DFT results

Task: estimate the DFT-HSE06 result for the F interstitial neighboring the H interstitial in monoclinic HfO2 (P21/c) (charge -1, spin 1/2, about C1 symmetry, nucleus: Hf with 7 O at 2.07 to 2.25 Å, 3.19 Å from the atom with the most spin) (remark: this charge is never the stable one).
Answer: site spin magnetisation (Voronoi-cell integration) 0.158 electrons, s contribution to the site's PAW-sphere spin magnetisation 0.001 electrons, l = 1 component of the spin population in the atom's PAW sphere 0.002 electrons and d-orbital spin population in the atom's PAW sphere 0.132 electrons

Task: estimate the DFT-HSE06 result for C on a lattice site neighboring the C interstitial in Si (charge -1, spin 1/2, about C2v symmetry, nucleus: Si with 4 Si at 2.34 to 2.36 Å, 3.43 Å from the atom with the most spin, mean of 4 alike).
Answer: site spin magnetisation (Voronoi-cell integration) 0.026 electrons, s contribution to the site's PAW-sphere spin magnetisation 0.004 electrons and l = 1 component of the spin population in the atom's PAW sphere 0.009 electrons

Q: What does DD-PBE0 on HSE06 geometries give for P at the Si position neighboring the N interstitial in 4H-SiC (4H polytype, charge +1, spin 1/2, on the quasi-cubic site of Si, about C1 symmetry, nucleus: Si with 4 C at 1.82 to 1.89 Å, 1.82 Å from the atom with the most spin)?
A: The site spin magnetisation (Voronoi-cell integration) is 0.005 electrons.